Crystal & Case & Functional & Remark & Result \\
\hline
uncovered (111) face of CoSi₂ with a terminal silicon–cobalt–silicon trilayer & Sn atom (in C6H18N3Sn; bonded to 3 N, and to Co and 2 Si of the surface) of reacted Sn(NMe2)4 (split into C6H18N3Sn (on Co and Si) and C2H6N (on Si)), coverage 0.91 × 10¹⁴ cm⁻² & r2SCAN+rVV10 & other products may be lower & shortest bond length Sn-N 2.04 Å; longest bond length Sn-N 2.33 Å; bond length Sn-Co (to the surface) 2.61 Å; shortest bond length Sn-Si (to the surface) 2.70 Å; longest bond length Sn-Si (to the surface) 2.80 Å; height above the adsorbate-free surface's top heavy atom 1.8 Å \\
bare (111)-oriented rhodium surface & Sn atom (in C6H18N3Sn; bonded to 3 N, and to Rh of the surface) of reacted Sn(NMe2)4 (split into C6H18N3Sn (on Rh) and C2H6N (on Rh)), coverage 1.01 × 10¹⁴ cm⁻² & r2SCAN+rVV10 & other products may be lower & shortest bond length Sn-N 2.07 Å; longest bond length Sn-N 2.18 Å; bond length Sn-Rh (to the surface) 2.50 Å; height above the adsorbate-free surface's top heavy atom 2.3 Å \\